DFT results

Sb on Ta's site in amorphous TaN, mean over sites
functional: r²SCAN
remark: not checked against measurements; a learned potential made the glass; some hops don't start from their lowest state; only 2 sites gave a value; sites were chosen for an easy hop of the host's atom
barrier to hop into a neighbouring Ta vacancy: 0.33 eV

Si atom occupying an Ta site in amorphous TaC, averaged over the different sites
functional: PBEsol on r2SCAN geometries
remark: not checked against measurements; a learned potential made the glass; only 2 sites gave a value; sites were chosen for an easy hop of the host's atom
barrier to hop into a neighbouring Ta vacancy: 0.38 eV

Ti atom occupying an Ta site in amorphous Ta$_4$N, averaged over the different sites
functional: RPBE on r2SCAN geometries
remark: not checked against measurements; a learned potential made the glass; some hops end in hardly any well; sites were chosen for an easy hop of the host's atom
barrier to hop into a neighbouring Ta vacancy: 0.60 eV
activation energy of the vacancy hop relative to Ta's own (barrier difference less binding): -0.27 eV

Sn atom occupying an Ta site in amorphous Ta$_{75}$Si$_{25}$, averaged over the different sites
functional: RPBE on r2SCAN geometries
remark: not checked against measurements; a learned potential made the glass; some hops end in hardly any well; only 2 sites gave a value; sites were chosen for an easy hop of the host's atom
barrier to hop into a neighbouring Ta vacancy: 0.42 eV
activation energy of the vacancy hop relative to Ta's own (barrier difference less binding): -0.31 eV

Au atom occupying an Ta site in amorphous Ta$_{36}$Si$_{14}$N$_{50}$, averaged over the different sites
functional: r²SCAN
remark: not checked against measurements; a learned potential made the glass; the glass settled further at some sites; only 1 site gave a value; sites were chosen for an easy hop of the host's atom
barrier to hop into a neighbouring Ta vacancy: 0.47 eV

Ir atom occupying an Ta site in amorphous Ta$_{50}$N$_{32}$O$_{18}$, averaged over the different sites
functional: PBEsol on r2SCAN geometries
remark: not checked against measurements; a learned potential made the glass; some hops end in hardly any well; other atoms move most in some hops; sites were chosen for an easy hop of the host's atom
barrier to hop into a neighbouring Ta vacancy: 2.54 eV

Au atom occupying an Ta site in amorphous Ta$_{50}$C$_{25}$N$_{25}$, averaged over the different sites
functional: RPBE on r2SCAN geometries
remark: not checked against measurements; a learned potential made the glass; some hops don't start from their lowest state; only 2 sites gave a value; sites were chosen for an easy hop of the host's atom
barrier to hop into a neighbouring Ta vacancy: 0.07 eV

Li atom occupying an Ta site in amorphous Ta$_2$N, averaged over the different sites
functional: r²SCAN
remark: not checked against measurements; a learned potential made the glass; only 2 sites gave a value; sites were chosen for an easy hop of the host's atom
barrier to hop into a neighbouring Ta vacancy: 0.37 eV
activation energy of the vacancy hop relative to Ta's own (barrier difference less binding): -0.61 eV